| compound | system | method | remark | result |
|---|---|---|---|---|
| I/W(110) with 4.7 I atoms nm⁻² adsorbed on the originally clean surface | reaction I(g) → I(surface), 0.85 nm² surface cell | RPBE//r2SCAN+rVV10 | r2SCAN+rVV10 missed its lab check | mean reaction energy (from zero up to this coverage) -2.90 eV |
| rearranged form of bare C54-TiSi2(001), after adsorbing 11.5 I per nm² | reaction 1/2 I2(g) → I(surface), 1.57 nm² cell | rev-vdW-DF2//r2SCAN+rVV10 | not checked against measurements; a rebuilt layer, which a real surface needn't reach | mean reaction energy (from zero up to this coverage) -1.20 eV; mean reaction energy (from 7.7 per nm² up to this coverage) -0.50 eV |
| Br/Ag(111) with 13.9 Br atoms nm⁻² adsorbed on the originally clean surface | reaction 1/2 Br2(g) → Br(surface), 0.86 nm² surface cell | RPBE//r2SCAN+rVV10 | r2SCAN+rVV10 missed its lab check; a rebuilt layer, which a real surface needn't reach | mean reaction energy (from zero up to this coverage) -0.78 eV; mean reaction energy (from 10.4 per nm² up to this coverage) -0.71 eV |
| S/Mo(211) with 12.4 S atoms nm⁻² adsorbed on the originally clean surface | reaction H2S(g) → S(surface) + H2(g), 0.97 nm² surface cell | rev-vdW-DF2//r2SCAN+rVV10 | r2SCAN+rVV10 missed its lab check; a rebuilt layer, which a real surface needn't reach; r2SCAN+rVV10's magnetism here may be an artefact | mean reaction energy (from zero up to this coverage) -2.07 eV |